DFT results

Task: estimate the GGA-PBEsol result for silicon nitride [I-43d] (same cell size and shape as Ge3N4).
Answer: average nearest-neighbor distance 1.840 angstrom and Si-site bond length averaged over the 4 nearest neighbours 1.840 angstrom

Task: estimate the GGA-PBEsol result for spinel sodium molybdate ([001] axis strained uniaxially by +1%).
Answer: energy relative to the unstrained structure 0.285 meV per atom and σ (uniaxial, tension positive) 0.817 GPa

Q: What does GGA-PBEsol give for YSi2TaO8 [I-4m2]?
A: The lattice constant a is 6.665 angstrom, the unit-cell parameter c is 5.944 angstrom, the density ρ is 5.711 g cm⁻³, the average nearest-neighbor distance is 1.722 angstrom, the shortest Si–X distance (X in the first shell) is 1.630 angstrom and the longest Si–neighbour distance in the first coordination sphere is 1.646 angstrom.

Task: estimate the PBE+D3(BJ) result for VWS4 [P-6m2] ([1-100] axis strained uniaxially by -1%).
Answer: D(E) averaged from about 0.2 eV below to about 0.2 eV above EF 0.312 states/eV per atom, spin polarisation near the Fermi level -33.98 %, maximum spin magnetic moment on a single atom 0.676 Bohr magnetons, energy relative to the unstrained structure 1.187 meV per atom and σ (uniaxial, tension positive) -2.118 GPa

Q: What does GGA-PBE give for ordered Ge0.2Si0.8C [I-4m2] (+2.4% (001) biaxial strain, out-of-plane dimension fixed)?
A: The calculated energy gap is 1.4 eV.

Q: What does GGA-PBEsol give for Ni2PtMn9 [P4/mmm] (remark: not the ground state)?
A: The magnetic moment per atom is 0.2 μB per atom.

Q: What does PET-OMAD-S (machine-learned potential) give for ZnCd2MgTe4 [Pm] (remark: without LO-TO splitting)?
A: The top zone-centre optical mode is 256 1/cm.

Task: estimate the EAM (force field) result for Pd5Pt3 [Cmm2] (under biaxial strain of -1% in the (001) plane).
Answer: volume 15 Å3/atom

In the lab, unstrained AgF (Fm-3m) shows a smallest direct gap of 4.63 eV (single crystal, direct transition at zone centre).
Task: estimate the r2SCAN+D3(BJ) result for silver fluoride [I4/mmm] (same cell size and shape as HgF).
Answer: calculated direct band gap 1.137 eV

Q: What does GGA-PBE give for Co3HfC2 [P6/mmm] (same cell size and shape as HfCo3B2)?
A: The average nearest-neighbor distance is 2.184 angstrom and the C-site bond length averaged over the 6 nearest neighbours is 2.066 angstrom.

Q: What does GGA-PBEsol give for Ni3Ag3Sn2 [Pmm2] (+1% biaxial strain in the (010) plane)?
A: The longest Ni–neighbour distance in the first coordination sphere is 2.978 angstrom and the strain perpendicular to the (010) plane is -1.186 %.

Task: estimate the GGA-PBE result for ordered VSi0.5Ge1.5 [Amm2].
Answer: heat of formation -0.2 eV per atom

Q: What does GGA-PBEsol give for PdCoFe [Pmm2] (same cell size and shape as FeCoNi) (remark: doubtful)?
A: The D(E) averaged from about 0.2 eV below to about 0.2 eV above EF is 0.735 states/eV per atom and the spin polarisation near the Fermi level is -52.08 %.

Q: What does GGA-PBEsol give for ordered Si0.5Ge0.5 [P-6m2]?
A: The volume is 21 Å3/atom.

Q: What does PBE+D3 give for cesium hexafluorosilicate [Fm-3m]?
A: The bulk modulus K is 21 GPa.

Q: What does PBE0 give for 2H-copper indium oxide (+3.6% [11-20]/[0001] shear strain)?
A: The calculated energy gap is 2.3 eV.

Task: estimate the LAK result for Ni4Pd3Ge4Si [I4mm] (remark: doubtful: it includes the strain energy of another functional's geometry).
Answer: heat of formation -0.2 eV per atom

Q: What does PBE+U give for Ta2FeCdO7 [Ima2]?
A: The volume is 13 Å3/atom.

In the lab, unstrained AlP (zincblende, F-43m) shows a band gap of 2.52 eV (300 K, indirect).
Task: estimate the r²SCAN result for 2H-aluminum phosphide (+3% strain along [11-20], no Poisson relaxation).
Answer: calculated energy gap 2.0 eV

Q: What does Stillinger-Weber (force field) give for ZnHgSTe [P3m1] (remark: without LO-TO splitting)?
A: The top zone-centre optical mode is 400 1/cm.

Q: What does GFN1-xTB (tight binding) give for Sn7C [P-43m] (under biaxial strain of -3% in the (001) plane)?
A: The lowest zone-centre optic mode frequency (negative when imaginary) is -70.14 1/cm.

Task: estimate the GGA-PBE result for molybdenum mononitride [P63/mmc] (under biaxial strain of +1.6% in the (0001) plane).
Answer: D(E) averaged from about 0.2 eV below to about 0.2 eV above EF 0.393 states/eV per atom

Task: estimate the r²SCAN result for ZnCdMg2O4 [P4/mmm] ([110] axis strained uniaxially by +2%).
Answer: calculated direct band gap 2.547 eV

Task: estimate the SevenNet-0 (machine-learned potential) result for ZnCu7 [P2/m] (under biaxial strain of -0.8% in the (001) plane).
Answer: volume 12 Å3/atom